GeBi2Se2Te2 in R-3m / PET-OMAD-S (machine-learned potential) (remark: doubtful: it relaxed to a cell whose proportions differ from the given one's by over 8%) / wavenumber of the lowest-lying optical phonon at the Brillouin zone centre (negative if imaginary): 32.26 cm^-1
MnRhAu in P4/nmm / MACE-MPA-0 (machine-learned potential) / wavenumber of the lowest-lying optical phonon at the Brillouin zone centre (negative if imaginary): 52.21 cm^-1